First-principles data

When Ti8Al4CO3(0001) (P-3m1) (top layer Al, then Ti, O, Ti, Al, Ti, O, Ti, Al and Ti and, on the other side, top layer Ti, then C) is calculated with r2SCAN, the average surface energy is 2.23 J/m2 and the average isotropic surface stress (positive = tensile) is 3.0 N/m.

When PtSi3P2(014) (P1) (top layer PtSi2.5P1.5 (out of PtSi3P2), then PtSi3P2 and, on the other side, top layer Si0.5P0.5 (out of PtSi3P2), then PtSi3P2) is calculated with r2SCAN, the average surface energy is 1.64 J/m2 and the average isotropic surface stress (positive = tensile) is 1.1 N/m.

We ran r2SCAN+rVV10 on AgInTeSe(10-11) (R3m) (top layer a half layer of Te, then Ag and, on the other side, top layer a half layer of Te, then In) and found that its average surface energy is 0.44 J/m2 and its average isotropic surface stress (positive = tensile) is 0.9 N/m.

When the (001) surface of Zr3Cu4Si4 (Immm) (ending in ZrSi2 over Zr and, on the other side, ending in Zr over 2 Cu) is calculated with r2SCAN, the average surface energy is 1.88 J/m2 and the average isotropic surface stress (positive = tensile) is 2.1 N/m.

We ran r2SCAN on BaIrIn4(101) (Pmma) (top layer In, then Ba and, on the other side, top layer Ba, then In) and found that its average surface energy is 0.86 J/m2 and its average isotropic surface stress (positive = tensile) is 0.7 N/m.

We ran r2SCAN on Sc2Zn5In(100) (Amm2) (top layer ScZn2In, then ScZn3 and, on the other side, top layer ScZn3, then ScZn2In) and found that its average surface energy is 1.05 J/m2 and its average isotropic surface stress (positive = tensile) is 2.0 N/m.

When the (001) surface of CaRh2Si2 (I4/mmm) (ending in Ca over Si and, on the other side, ending in Si over 2 Rh) is calculated with r2SCAN, the average surface energy is 1.30 J/m2 and the average isotropic surface stress (positive = tensile) is 0.3 N/m.

We ran r2SCAN on epsilon-cobalt monosilicide(111) (top layer a half layer of Si, then Co and, on the other side, top layer a half layer of Si, then 3 Co) and found that its average surface energy is 2.51 J/m2 and its average isotropic surface stress (positive = tensile) is 1.7 N/m.

When Os2Al3(101) (I4/mmm) (top layer Al, then Al and Os and, on the other side, top layer Al, then Os) is calculated with r2SCAN, the average surface energy is 2.85 J/m2 and the average isotropic surface stress (positive = tensile) is 2.4 N/m.

When the (111) surface of ε-FeSi (P213) (ending in half a plane of Fe over Si and, on the other side, ending in half a plane of Fe over 3 Si) is calculated with r2SCAN, the average surface energy is 2.28 J/m2 and the average isotropic surface stress (positive = tensile) is 1.4 N/m.

We ran r2SCAN on La6SnBi(100) (P4/mmm) (top layer 4 La, then La2SnBi and, on the other side, top layer La2SnBi, then 4 La) and found that its average surface energy is 0.77 J/m2 and its average isotropic surface stress (positive = tensile) is 1.5 N/m.

When LaScSb(101) (I4/mmm) (top layer a half layer of La, then Sc and, on the other side, top layer a half layer of La, then Sb) is calculated with r2SCAN+rVV10, the average surface energy is 1.24 J/m2 and the average isotropic surface stress (positive = tensile) is 1.3 N/m.

When MgAuGa(11-21) (P-62m) (top layer Au, then Ga and, on the other side, top layer 2 Au, then 2 Mg) is calculated with r2SCAN, the average surface energy is 0.85 J/m2 and the average isotropic surface stress (positive = tensile) is 1.2 N/m.

When Ba7Pd(BO3)6(10-11) (R-3) (top layer B, then O and, on the other side, top layer Ba, then 2 O) is calculated with r2SCAN, the average surface energy is 0.76 J/m2, the occupied surface-state energy referenced to the valence band top is 0.45 eV, the surface LUMO depth below the bulk conduction band minimum is 0.21 eV and the average isotropic surface stress (positive = tensile) is 0.5 N/m.

When YCo2In(101) (Pmma) (top layer Co, then In and, on the other side, top layer Y, then Co) is calculated with r2SCAN, the average surface energy is 1.50 J/m2 and the average isotropic surface stress (positive = tensile) is 1.7 N/m.

We ran r2SCAN on the (110) surface of Y5Al3C4 (P4/mbm) (ending in Al over C and, on the other side, ending in Y2C over 2 Al) and found that its average surface energy is 1.41 J/m2 and its average isotropic surface stress (positive = tensile) is 1.4 N/m.

We ran r2SCAN on A15 Nb3Ga(100) (top layer a half layer of Nb, then Nb2Ga) and found that its average surface energy is 2.16 J/m2 and its average isotropic surface stress (positive = tensile) is 2.6 N/m.

We ran r2SCAN+rVV10 on the (100) surface of C10H8CoN8O2 (P-1) (ending in N over N and 2 C and, on the other side, ending in O2H2 over H) and found that its average surface energy is 0.24 J/m2, its occupied surface-state energy referenced to the valence band top is 0.19 eV and its average isotropic surface stress (positive = tensile) is 0.1 N/m.

We ran r2SCAN on Ba5Sr4In4(100) (I4/m) (top layer BaSrIn, then Ba and, on the other side, top layer Ba, then BaSrIn) and found that its average surface energy is 0.42 J/m2 and its average isotropic surface stress (positive = tensile) is 0.3 N/m.

When Mo5Al22(110) (Fdd2) (top layer Mo (out of MoAl), then 2 Al (out of 5 Al), 2 Al (out of MoAl3), Mo (out of MoAl3), 3 Al, a half layer of Al and 2 Mo and, on the other side, top layer a half layer of Al, then 3 Al (out of MoAl3), MoAl (out of MoAl3), Al, 3 Al (out of 5 Al), Al (out of MoAl) and MoAl) is calculated with r2SCAN, the average surface energy is 1.82 J/m2 and the average isotropic surface stress (positive = tensile) is 3.1 N/m.

We ran r2SCAN on the (100) surface of MgZn3O4 (Pmn21) (ending in MgZnO2 over Zn2O2 and, on the other side, ending in Zn2O2 over MgZnO2) and found that its average surface energy is 1.26 J/m2, its occupied surface-state energy referenced to the valence band top is 0.19 eV and its average isotropic surface stress (positive = tensile) is -0.6 N/m.

When Ti2P(11-20) (P-62m) (top layer 2 Ti, then 3 P and, on the other side, top layer Ti, then 2 Ti) is calculated with r2SCAN, the average surface energy is 2.14 J/m2 and the average isotropic surface stress (positive = tensile) is 2.1 N/m.

When BiFeOTe2(001) (P1) (top layer Te, then Fe and, on the other side, top layer Te, then Bi) is calculated with r2SCAN, the average surface energy is 0.095 J/m2 and the average isotropic surface stress (positive = tensile) is 0.5 N/m.

We ran r2SCAN on ZrFe4Si2(110) (Pnnm) (top layer Fe, then Fe and FeSi and, on the other side, top layer Si, then 2 Zr) and found that its average surface energy is 2.10 J/m2 and its average isotropic surface stress (positive = tensile) is 1.7 N/m.